Calculated properties

With DFT-HSE06, we obtain for CaScSe2 (P4/mmm) a calculated band gap of 0.00 eV.
Calculations on the (010) surface of Ge₄S₂SeTe (P2₁/m, monoclinic) (5.9 Å thick film) with WC yield an electron affinity (EA) of 4.17 eV.